formula & system & theory & remark & core-level C 1s binding-energy shift (relative to C bonded to 2 H, N and C in gaseous Hf(NEt2)4) [eV] \\
\hline
non-crystalline SiO2 carrying 4.1 OH per nm² of surface & C atom (in C16H41HfN4; bonded to 2 H, N and C; C-N 1.49 Å, C-C 1.51 Å; one of 3 alike) of reacted Hf(NEt2)4 (turned into C16H41HfN4 (with H from the slab, on O)), surface coverage 0.34 nm⁻² & PBEsol ΔSCF on r2SCAN+rVV10 geometries & not checked against measurements; one small patch, and a learned potential made the glass; the surface is metastable, as it has a lower form; other products may be lower & 0.83 \\